Calculated properties

According to r2SCAN+rVV10//rev-vdW-DF2, SiClF(ads) → SiCl(ads) + F(ads) on Si-terminated PtSi(011) (axes b < a < c) (remark: not checked against measurements) has a ΔrE for separately adsorbed species of -0.50 eV.
At the optB88-vdW//rev-vdW-DF2 level, the reaction SiBr2Cl* → SiBrCl* + Br* on Si-terminated ZrSi2(021) (axes c < a < b) (remark: not checked against measurements) shows a ΔrE for separately adsorbed species of -0.72 eV.